DFT results

inverse perovskite Ti$_{3}$AlN | DFT (PBE) | net magnetic moment μ 0.00 μB per atom
tetragonal Ba1 Mn1 Sb2 [I4/mmm, no. 139] | r2SCAN meta-GGA | formation energy per atom -0.81 eV atom⁻¹
Ag2PS3 [P-1] | r²SCAN+D4 | theoretical density 4.56 g/cm3
trigonal Ge1 Sb4 Te4 [P$\bar{3}$m1, no. 164] | r²SCAN+rVV10 | theoretical density 6.40 g/cm3 | decomposition energy (negative if stable) 23 meV atom⁻¹ | E$_{coh}$ per atom 2.88 eV atom⁻¹ | DOS(E$_{F}$) 0.03 per eV per atom; vs experiment: Ge1 Sb4 Te4 (trigonal): density = 6.507 g/cm³ (calculated from X-ray cell)
orthorhombic Li3 P1 S4 [Pnma, no. 62] | r2SCAN meta-GGA | net magnetic moment μ 0.00 μB per atom
MnRu2Te [Fm-3m] | r2SCAN meta-GGA | theoretical density 10.51 g/cm3 | decomposition energy (negative if stable) 289 meV atom⁻¹ | E$_{coh}$ per atom 4.53 eV atom⁻¹ | DOS(E$_{F}$) 0.49 per eV per atom
monoclinic Ca1 Cl6 Fe2 [C2/m, no. 12] | r²SCAN+U+rVV10 | formation energy per atom -1.69 eV atom⁻¹
PbSn3O8 [Pmn21] | r²SCAN+rVV10 | theoretical density 7.67 g/cm3 | E$_{coh}$ per atom 4.74 eV atom⁻¹